First-principles data

Crystal; Space group; Case; Functional; Result
intermetallic Ni₂AuZn; P4/mmm, no. 123; at p = 5 GPa; LDA (VWN); "density of states N(E) averaged over approximately EF ± 0.2 eV 1.115 states/eV per atom; Fermi-surface average of vF 2.525 10⁵ m/s; largest on-site spin moment 0.000 μB"
SnSi₈C; R3m, no. 160; [112̄0] axis strained uniaxially by -1.6%; HSE06; "density of states N(E) averaged over approximately EF ± 0.2 eV 0.094 states/eV per atom; strain energy per atom 1.580 meV/atom; axial stress under uniaxial loading (tensile positive) -1.878 GPa"